First-principles data

Calculations on the (S(O) + Ti(Hf)) complex in monoclinic HfO2 (P21/c) (charge -2, spin 1, on the O site with 3 Hf at a mean 2.08 Å, about C1 symmetry, nucleus: O with 3 Hf at 2.10 to 2.19 Å and 1 Ti at 2.28 Å, 2.28 Å from the atom with the most spin) with HSE06 hybrid DFT yield an isotropic hyperfine parameter a for ¹⁷O of 1.87 MHz, an anisotropic part b of the ¹⁷O hyperfine interaction (A∥ = a_iso + 2b) of -0.57 MHz, a spin-up minus spin-down electron count in the atom's Voronoi cell of 0.028 electrons, a net s-electron spin within the atom's projector augmented-wave sphere of -0.001 electrons and a p-orbital spin population in the atom's PAW sphere of -0.001 electrons. With HSE06 hybrid DFT, we obtain for the (C(O) + Si(Ga)) complex in β-Ga2O3 (charge 0, spin 1/2, on the Ga site with 4 O at a mean 1.84 Å and the O site with 3 Ga at a mean 1.87 Å, about C1 symmetry, nucleus: O with 1 Si at 1.68 Å and 2 Ga at 2.05 to 2.15 Å, 2.81 Å from the atom with the most spin) an isotropic hyperfine parameter a for ¹⁷O of -7.71 MHz, an anisotropic part b of the ¹⁷O hyperfine interaction (A∥ = a_iso + 2b) of -2.51 MHz, a ¹⁷O quadrupolar coupling constant C_Q of -3.21 MHz, an asymmetry parameter of the electric-field-gradient (EFG) tensor of 0.43, a spin-up minus spin-down electron count in the atom's Voronoi cell of 0.014 electrons and a net s-electron spin within the atom's projector augmented-wave sphere of 0.001 electrons. With DD-PBE0 on HSE06 geometries, we obtain for the (Al(Si) + S(O)) complex in alpha-quartz SiO2 (charge 0, spin 1/2, about C1 symmetry, nucleus: O with 2 Si at 1.62 Å, 3.11 Å from the atom with the most spin) an isotropic hyperfine parameter a for ¹⁷O of -10.6 MHz, an anisotropic part b of the ¹⁷O hyperfine interaction (A∥ = a_iso + 2b) of -2.72 MHz, a ¹⁷O quadrupolar coupling constant C_Q of -5.49 MHz and a spin-up minus spin-down electron count in the atom's Voronoi cell of 0.020 electrons. Calculations on the (Ca(Al) + Y(Al)) complex in alpha-Al2O3 (charge 0, spin 1/2, about C1 symmetry, nucleus: O with 3 Al at 1.87 to 1.98 Å and 1 Ca at 2.47 Å, with the most spin) with r2SCAN on HSE06 geometries (remark: in a test radical the isotropic part was over 25% off the all-electron value) yield an isotropic hyperfine parameter a for ¹⁷O of -76.0 MHz and an anisotropic part b of the ¹⁷O hyperfine interaction (A∥ = a_iso + 2b) of -87.5 MHz. Calculations on Ir(Zr) in m-ZrO2 (charge +2, spin 3/2, about C1 symmetry, nucleus: O with 1 Ir at 1.98 Å and 3 Zr at 2.23 to 2.42 Å, 1.98 Å from the atom with the most spin) with HSE06 hybrid DFT yield an isotropic hyperfine parameter a for ¹⁷O of -4.44 MHz, an anisotropic part b of the ¹⁷O hyperfine interaction (A∥ = a_iso + 2b) of 4.42 MHz, a ¹⁷O quadrupolar coupling constant C_Q of -4.96 MHz, an asymmetry parameter of the electric-field-gradient (EFG) tensor of 0.13, a spin-up minus spin-down electron count in the atom's Voronoi cell of 0.136 electrons and a net s-electron spin within the atom's projector augmented-wave sphere of 0.002 electrons. Calculations on the (Sc(Mg) + Ti(Mg)) complex in periclase (MgO) (charge 0, spin 3/2, about C2v symmetry, nucleus: O with 5 Mg at 2.03 to 2.11 Å and 1 Ti at 2.21 Å, 2.21 Å from the atom with the most spin, mean of 2 alike) with PBEsol on HSE06 geometries yield an isotropic hyperfine parameter a for ¹⁷O of 0.50 MHz, an anisotropic part b of the ¹⁷O hyperfine interaction (A∥ = a_iso + 2b) of 1.17 MHz, a ¹⁷O quadrupolar coupling constant C_Q of -0.40 MHz and a spin-up minus spin-down electron count in the atom's Voronoi cell of 0.060 electrons. With DD-PBE0 on HSE06 geometries, we obtain for Al on Ge's site next to Al on Ge's site in rutile GeO2 (P42/mnm) (charge 0, spin 1, about Cs symmetry, nucleus: O with 3 Ge at 1.89 to 1.90 Å, 4.84 Å from the atom with the most spin, mean of 2 alike) an isotropic hyperfine parameter a for ¹⁷O of -1.45 MHz, an anisotropic part b of the ¹⁷O hyperfine interaction (A∥ = a_iso + 2b) of -2.51 MHz, a ¹⁷O quadrupolar coupling constant C_Q of 7.70 MHz and a spin-up minus spin-down electron count in the atom's Voronoi cell of 0.025 electrons. Calculations on the (Ga(Hf) + V(O)) complex in ZrHfO4 (Pc) (polar orthorhombic phase, Hf and Zr in alternate (001) planes, charge +2, spin 1/2, on the O site with 2 Hf and 1 Zr at a mean 2.11 Å, about C1 symmetry, nucleus: O with 2 Hf at 2.01 to 2.21 Å and 1 Zr at 2.15 Å, 2.7 Å from the atom with the most spin) with HSE06 hybrid DFT yield an isotropic hyperfine parameter a for ¹⁷O of -5.97 MHz, an anisotropic part b of the ¹⁷O hyperfine interaction (A∥ = a_iso + 2b) of -6.68 MHz, a ¹⁷O quadrupolar coupling constant C_Q of 1.78 MHz, an asymmetry parameter of the electric-field-gradient (EFG) tensor of 0.54, a spin-up minus spin-down electron count in the atom's Voronoi cell of 0.036 electrons and a net s-electron spin within the atom's projector augmented-wave sphere of 0.001 electrons.